DFT results

At the r2SCAN+rVV10 level, the reaction O-[C3H9Si]* + MoO2Cl2 → O-MoOCl2(O[C3H9Si])* at a full inhibitor layer of (dimethylamino)trimethylsilane (bound by SiMe3(NMe2) + H* → SiC3H9* + C2H7N; 3.1 per nm²), less one molecule per cell, on hydroxyl-covered (-111) face of monoclinic-phase HfO2 with 2.3 singly coordinated and 2.3 bridging OH species per nm² (1.31 nm² cell) (remark: the reference layer relaxed to a lower form) shows a reacting Si-O distance at the transition state (shorter of two) of 1.81 Å, a reacting Si-O distance at the transition state (longer of two) of 2.19 Å and a reacting Mo-O distance at the transition state of 1.99 Å.